First-principles data

- Al2AsSb (P3m1): PW91 mean electron effective mass 0.11 m_e
- Hf1 O6 Ti1 Zr1 (P3m1, #156): PBEsol mean electron effective mass 1.70 m_e
- Ca1 In2 O8 Si2 (P-3c1, #165): vdW-DF-cx mean electron effective mass 0.46 m_e
- Bi1 Na6 O8 Sb1 (P2, #3): PBEsol mean electron effective mass 0.42 m_e
- S8 Se2 Sn4 Zr1 (P3m1, #156), +1.5% biaxial strain in the (0001) plane: PBE+D3(BJ) mean electron effective mass 0.60 m_e
- InNbO4 (Cmmm), -1% biaxial strain in the (001) plane: LDA mean electron effective mass 0.67 m_e
- Ge1 Hf1 O8 Si2 (Pm, #6), -1.5% biaxial strain in the (010) plane: PBEsol mean electron effective mass 0.59 m_e
- Ag1 As1 Cl6 Cs1 Rb1 (F-43m, #216): TPSS mean electron effective mass 0.35 m_e
- ordered Cd<sub>0.5</sub>Zn<sub>0.5</sub>Br<sub>2</sub>, nanosheet: PBE mean electron effective mass 0.35 m_e
- S1 Se1 Sn1, nanosheet, +3% biaxial strain in its plane: PBE+D3 mean electron effective mass 0.36 m_e
- ordered Mg<sub>0.375</sub>Zn<sub>0.625</sub>Te (Pm, #6): r2SCAN mean electron effective mass 0.15 m_e
- Cd1 Cs4 F12 Ni3 (R-3m, #166), +3.6% biaxial strain in the (0001) plane: WC mean electron effective mass 6.17 m_e
- ordered Ba<sub>0.5</sub>Sr<sub>0.5</sub>TiO<sub>3</sub> (P4mm, #99), +0.8% uniaxial strain along [110]: PBEsol mean electron effective mass 0.57 m_e
- Ag1 Hf2 Ir1 Sn2 (R3m, #160), +1.6% uniaxial strain along [1-100], other dimensions held: SCAN (remark: doubtful) mean electron effective mass 0.44 m_e
- CaZn2P2 (P-3m1), -1.5% biaxial strain in the (11-20) plane: PBE+D3 mean electron effective mass 0.33 m_e
- perovskite potassium zinc fluoride (Pm-3m, #221), -1.5% uniaxial strain along [001]: r2SCAN mean electron effective mass 0.46 m_e
- Ge1 Li2 O6 Te1 (R3, #146), +2% biaxial strain in the (0001) plane, other dimensions held: PBE mean electron effective mass 0.57 m_e
- nordenskiöldine (CaB<sub>2</sub>SnO<sub>6</sub>): rSCAN mean electron effective mass 0.68 m_e
- Al3 N8 Nb3 (R-3m, #166): optB88-vdW mean electron effective mass 0.40 m_e
- 3C-silicon carbide (F-43m, #216): optB88-vdW mean electron effective mass 0.30 m_e; vs lab value: electron mass = 0.345 m_e (cubic, average mass at X valley)
- Ge1 S3 Se3 Sn2 (Cm, #8): r²SCAN+rVV10 mean electron effective mass 0.38 m_e
- fluorite hafnium oxide: PBE mean electron effective mass 0.85 m_e
- Ba2SrSi6N2O12 (P3): PBE mean electron effective mass 0.48 m_e
- ordered Hf<sub>0.25</sub>Ti<sub>0.75</sub>O<sub>2</sub> (Pm, #6), +2% biaxial strain in the (001) plane: GFN1-xTB (tight binding) (remark: doubtful: it relaxed to a cell whose proportions differ from the given one's by over 8%) mean electron effective mass 2.61 m_e
- 3C-aluminum nitride, +2% biaxial strain in the (111) plane: PW91 mean electron effective mass 0.38 m_e
- Al4PAsSb2 (Cm), -1% biaxial strain in the (100) plane: PBEsol (remark: doubtful) mean electron effective mass 0.13 m_e
- ordered Mg<sub>0.4</sub>Cd<sub>0.2</sub>Zn<sub>0.4</sub>O (R3m, #160), +3% uniaxial strain along [0001]: r2SCAN mean electron effective mass 0.27 m_e
- SrSc2ZrO6 (Pmc21): r2SCAN mean electron effective mass 1.51 m_e
- Cs2 I6 Pb1 Sn1 (Pmc2<sub>1</sub>, #26), +1.5% biaxial strain in the (001) plane: LDA mean electron effective mass 0.48 m_e
- Al2 C1 S1 (P3m1, #156): PBE+D3(BJ) mean electron effective mass 0.38 m_e
- Ge1 Li8 O8 Ti1 (Amm2, #38), on the lattice of Li8SiGeO8: PBEsol+U mean electron effective mass 0.84 m_e
- Ge2ZrSiO6 (Pmm2), on the lattice of Ge2ZrTiO6: PBEsol mean electron effective mass 0.41 m_e